Calculated properties

MoSi2-type AlAu2, point defect Mo_Al, substituted fraction x = 1/9 by GGA-PBEsol => substitution energy 1.8 eV
rhombohedral Ir3Ta in R-3m, rhombohedral, point defect Zr_Ta (site 1 of 2), substituted fraction x = 1/12 by r2SCAN meta-GGA => substitution energy -0.1 eV
monoclinic Au3Cu in C2/m, monoclinic, point defect Pt_Au (site 2 of 3), substituted fraction x = 1/24 by PET-OMAD-S (machine-learned potential) => substitution energy -0.1 eV
tetragonal ordered AgCl0.5Br0.5 in I-42d, tetragonal, point defect I_Cl, substituted fraction x = 1/8 by GGA-PBEsol => substitution energy 0.1 eV